Simulation summary

crystal, symmetry, method, result, experimental value
TiP (titanium phosphide), "P6_3/mmc, No. 194", DFT (r2SCAN), density 4.23 g/cm³; cohesive energy 5.35 eV/atom; states at Fermi level 0.391 per eV per atom, "density 4.08 g/cm³ (hexagonal, 298 K)"
Fe2Ir, I4/mmm, DFT (r2SCAN), density 12.99 g/cm³; energy above competing phases 10 meV/atom; cohesive energy 5.64 eV/atom; states at Fermi level 0.50 per eV per atom, -